First-principles data

a free-standing (010) film of 2 cation layers cut from polar orthorhombic (Pca21) ZrO2, polar axis c, bare; r2SCAN+rVV10 (remark: not checked against measurements; the film left that phase as it relaxed, and what it became depends on the search); excess stress per face along the cell's 5.08 Å edge (positive if tensile): 0.83 N/m; excess stress per face perpendicular to the cell's 5.08 Å edge (positive if tensile): 1.51 N/m; magnitude of the shear excess stress per face along the cell's 5.08 Å edge: 4.64 N/m